Task: estimate the r2SCAN result for GaHf2Sb3 (space group P-4m2, No. 115).
Answer: volume 22.1 Å³/atom

Task: estimate the Hartree-Fock result for AgHg2GaTe4 (space group I-42m).
Answer: volume 36.2 Å³/atom

Q: What does LDA give for GaFrTe2 (space group P63/mmc, No. 194)?
A: The volume is 32.6 Å³/atom.

Q: What does PET-MAD-S 1.6 (machine-learned potential) give for In4PBiSb2 (space group Amm2, No. 38)?
A: The volume is 33.3 Å³/atom.